First-principles data

According to r2SCAN+rVV10, triclinic C₃₀H₁₈N₆O₄S₁₂ (space group No. 2) has a mean atoms-in-molecules (AIM) charge on C of 0.21 e, a mean atoms-in-molecules (AIM) charge on H of 0.21 e, a mean atoms-in-molecules (AIM) charge on O of -1.22 e, a mean atoms-in-molecules (AIM) charge on N of -1.33 e and a mean atoms-in-molecules (AIM) charge on S of 0.22 e.
According to DFT (r2SCAN), tetragonal Sc₃TiCu₄ intermetallic (space group No. 123) has an average spin moment per Ti atom including induced moments of 1.06 Bohr magnetons.
At the hybrid DFT (HSE06) level, rhombohedral F₁₂K₆Sb (space group No. 148) shows a calculated band gap in one spin channel of 5.82 eV.
At the DFT (r2SCAN) level, Sc2Zr3Rh2 (space group C2/m) shows an E_f of -0.5 eV/atom.
According to DFT (r2SCAN), orthorhombic MgCoNi₁₄ intermetallic (space group No. 38) has a Co 3d projected DOS at the Fermi level (states/eV per Co atom) of 1.13 and a Ni 3d projected DOS at the Fermi level (states/eV per Ni atom) of 1.07.
According to DFT (r2SCAN), tetragonal SrRuSn₃ intermetallic (space group No. 107) has a Sr-site Vzz of 1.16 ×10²¹ V/m², a Sr quadrupolar asymmetry parameter ηQ of 0.00, a magnitude of the Sr quadrupole coupling constant of 8.59 MHz, a highest nuclear quadrupole resonance frequency of strontium of 1.43 MHz, a Ru-site Vzz of 3.04 ×10²¹ V/m² and a Ru quadrupolar asymmetry parameter ηQ of 0.00.
According to DFT (r2SCAN), trigonal silver scandium hafnium sulfide (Ag₂Sc₂HfS₆) (space group No. 162) has a K0 of 66 GPa.
At the DFT (r2SCAN) level, monoclinic strontium indium fluoride (SrInF₅) (space group No. 15) shows a hole eff. mass (23° from [10−1]) of 2.1 m_e, a hole eff. mass (9° from [101]) of 10 m_e and a hole effective mass along b of 21 m_e.
According to DFT (r2SCAN), monoclinic thallium thorium fluoride (TlThF₅) (space group No. 14) has a VB1–VB2 splitting of 0.00 eV.
Measurements on CaN2Si (Pbca) find an optical gap of 4.16 eV (orthorhombic, approximate value, diffuse reflection spectrum). According to DFT (r2SCAN), orthorhombic CaN₂Si has a calculated band-gap energy of 4.0 eV.
At the DFT (r2SCAN) level, trigonal bismuth zinc indium fluoride (BiZnInF₆) (space group No. 149) shows an in-plane (ab) electron effective mass of 5.0 m_e and an electron mass parallel to the c-axis of 1.6 m_e.
At the DFT (r2SCAN) level, orthorhombic tungsten aluminum germanide (WAlGe) (space group No. 43) shows a N(EF) of 0.45 per eV per atom.
According to r2SCAN+rVV10 shifted to the HSE06 gap, monoclinic C₁₂H₈CuN₄S₂ (space group No. 15) has a n(589 nm) at 33° from c of 1.68, a refractive index along the b axis at 589 nm of 1.99 and a refractive index at 589 nm in a direction 36° from the a axis of 2.12.
At the r2SCAN shifted to the HSE06 gap+SOC level, CuAuAl2O4 (space group P-6m2) shows an ordinary-ray index of refraction at a wavelength of 589 nm of 3.16 and a refractive index nc at 589 nm of 2.27.
According to hybrid DFT (HSE06), orthorhombic yttrium bismuth vanadium oxide (YBi₃V₄O₁₆) (space group No. 21) has a calculated electronic band gap Eg with SOC included of 3.69 eV.
According to DFT (r2SCAN), tetragonal Ag₄ZnSn intermetallic (space group No. 123) has an Im ε_inter at ħω = 0.5 eV of 76, an Im ε_inter at ħω = 0.75 eV of 34, an Im ε_inter at ħω = 1 eV of 31, an Im ε_inter at ħω = 1.25 eV of 31, an Im ε_inter at ħω = 1.5 eV of 28 and an Im ε_inter at ħω = 2 eV of 16.